Computed values

| Compound | Space group | System | Method | Remark | Result | measured |
|---|---|---|---|---|---|---|
| Al4Ni2CoCu | Pmmm | under uniaxial strain of -1% in the [010] direction | PET-OMat-S (machine-learned potential) | - | strain energy Es 0.278 meV/atom; uniaxial tensile stress (negative in compression) -0.780 GPa | - |
| CrAgOF3 | P21 | - | DFT (r2SCAN) | - | highest spin magnetic moment among all atomic sites 2.580 Bohr magnetons | - |
| Sn2SbVO6 | Amm2 | - | DFT (PBE) | doubtful | reciprocal of the direction-averaged inverse hole effective mass 0.551 m_0 | - |
| GeSi3O8 | P2/m | under biaxial strain of +2% in the (001) plane | PET-OMat-S (machine-learned potential) | - | strain energy Es 10.76 meV/atom; ⟨σ∥⟩ (tension positive) 10.04 GPa | - |
| Al2AgCu2 | R-3m | - | PET-OMat-S (machine-learned potential) | - | K0 111 GPa | - |
| SnC2O6 | C2 | - | DFT (PBEsol) | - | mass density 4.470 g/cm^3; mean nearest-neighbour distance 1.442 angstrom; lattice parameter along the a axis 8.630 angstrom; cell parameter along the b axis 4.078 angstrom; c lattice constant 5.041 angstrom; ∠(a, c) of the conventional cell 91.30 degrees | - |
| LiAlCl2Br2 | Cm | - | PBE+D3(BJ) | - | effective mass of electrons 0.44 m_0 | - |
| Ti2PbBaO6 | Pmm2 | - | DFT (PBEsol) | - | average volume per atom 13 A^3/atom | - |
| alpha-tungsten | - | - | EAM (force field) | - | K0 308 GPa | bulk modulus 308 GPa (bcc) |
| DyZn | Pm-3m | - | DFT (PBE) | - | mass density 8.017 g/cm^3; mean nearest-neighbour distance 3.130 angstrom; lattice parameter along the a axis 3.614 angstrom; average of the 8 shortest interatomic distances from the Dy site 3.130 angstrom | a = 3.562 Å (CsCl type, 298 K) |
| In2PAs | P-4m2 | - | revTPSS | - | calculated E_gap 0.2 eV | - |
| ScInN2 | R-3m | - | DFT (PBE) | - | average high-frequency dielectric constant 8.968; frequency of the lowest Γ-point optical mode (negative values denote imaginary frequencies) 124.9 cm⁻¹ | - |
| GdScTe2 | R-3m | - | DFT (PBEsol) | - | average Fermi velocity 3.001 10⁵ m/s; highest spin magnetic moment among all atomic sites 6.676 Bohr magnetons | - |
| AlPd3Zr2Cl2 | I-4m2 | pressure: 1 GPa | PBE+D3(BJ) | - | volume strain εV -1.871 % | - |
| lanthanum yttrium oxide (LaYO3) | P3m1 | under biaxial strain of -1% in the (10-10) plane | HSE06@PBE | - | calculated E_gap 5.8 eV | - |
| Al2GaPAs2 | P3m1 | pressure: 0.5 GPa | DFT (PBEsol) | - | average volume per atom 22 A^3/atom | - |
| FeMgO2 | Pmmm | - | DFT-LDA | - | magnetization M 0.0 μ_B/atom | - |
| TlCu2Se2 | I4/mmm | with the lattice vectors of Ag2TlSe2 | DFT (r2SCAN) | - | mean nearest-neighbour distance 2.726 angstrom; average of the 8 shortest interatomic distances from the Cu site 2.701 angstrom | - |
| zinc metasilicate (ZnSiO3) | C2/m | - | PW91 | doubtful | reciprocal of the direction-averaged inverse hole effective mass 2.063 m_0 | - |
| CuAu-ordered copper indium diselenide | - | under biaxial strain of +1% in the (001) plane | DFT (PBEsol) | - | frequency of the lowest Γ-point optical mode (negative values denote imaginary frequencies) 50.23 cm⁻¹ | - |
| Cu2Cr6CN | Fm-3m | - | DFT (PBEsol) | - | lattice parameter along the a axis 7.516 angstrom; mass density 7.276 g/cm^3; mean nearest-neighbour distance 2.029 angstrom; shortest center-to-vertex distance in the Cr coordination polyhedron 1.870 angstrom; maximum first-shell Cr–neighbour separation r_max 1.888 angstrom | - |
| Ga2NbTi | Pmmm | under biaxial strain of -1.5% in the (001) plane | DFT-LDA | - | maximum first-shell Ga–neighbour separation r_max 2.878 angstrom; out-of-plane strain ε⊥ for the (001) orientation 1.177 % | - |
| indium disilicate (In2Si2O7) | Fd-3m | pressure: 6 GPa | DFT (PBEsol) | - | calculated E_gap 2.1 eV | - |
| NiPtFeMn | Pmmm | under biaxial strain of +0.8% in the (010) plane | DFT (PBEsol) | - | electronic DOS in a window of about ±0.2 eV centered on the Fermi energy 1.085 states/eV per atom; average Fermi velocity 2.914 10⁵ m/s; spin polarization near EF -43.15 %; highest spin magnetic moment among all atomic sites 3.313 Bohr magnetons | - |